## trigonal Cl6CsFeMn [P312, No. 149]
r2SCAN+U+rVV10 results
average volume per atom: 30.5 Å3/atom

## cubic IrMgRhZr [F-43m, No. 216]
r2SCAN results
average volume per atom: 16.2 Å3/atom

## trigonal CsF6NiPb [P312, No. 149]
r2SCAN+U results
average volume per atom: 20.4 Å3/atom

## hexagonal CrGa3Sc2 [P63/mmc, No. 194]
r2SCAN results
average volume per atom: 17.2 Å3/atom